Calculated properties

wolframite nickel tungstate
functional: DFT-PBEsol
mean electron mass: 0.84 m_e

C$_{6}$N$_{6}$O$_{3}$ (P2$_{1}$), +2.25% (001) biaxial strain
functional: rVV10
remark: doubtful: the cell isn't fully relaxed
mean electron mass: 2.63 m_e

Bi$_{2}$Si$_{2}$O$_{7}$ (C2/m), +0.5% (001) biaxial strain
functional: hybrid DFT (HSE06)
mean electron mass: 0.74 m_e

zinc antimonate (C2/m), with the lattice vectors of ZnV$_{2}$O$_{6}$
functional: DFT (r2SCAN)
mean electron mass: 0.26 m_e

PbTi2GeO6 (Fm-3m), at 8 GPa
functional: rMS-RPBEl
remark: doubtful
mean electron mass: 0.66 m_e

C14H14Cl2CdN2O (P-1)
functional: PBEsol+D3(BJ)
remark: doubtful
mean electron mass: 7.77 m_e

Ga$_{5}$N$_{2}$P$_{2}$As (C222$_{1}$)
functional: GLLB-SC
mean electron mass: 0.11 m_e

lutetium niobate (I4$_{1}$/amd)
functional: vdW-DF-C09
mean electron mass: 0.95 m_e